DFT results

* La2YMn4Sn4 (space group Immm), at 4 GPa: r2SCAN meta-GGA (remark: not the ground state) cell volume per atom 22.8 A^3/atom
* Ni5PbGe (space group P4/mmm): MACE-MPA-0 (machine-learned potential) Hill shear modulus 42.34 GPa, Young's modulus (Voigt–Reuss–Hill average) 115.5 GPa, C11 185.1 GPa, C12 106.1 GPa, C13 125.2 GPa, C33 187.9 GPa